{"formula": "baddeleyite-type hafnium oxide", "case": "Ni_Hf center, overall spin moment 1 μB when the defect charge is -1, 2 μB when it is -2", "xc": "DFT (r2SCAN)", "remark": "the spin is unsure; the host also self-traps holes; from an extrapolated curve; such barriers missed their lab check, and real ones can be far lower", "classical barrier for hole capture at charge state -2 (configuration-coordinate diagram) [eV]": 0.03}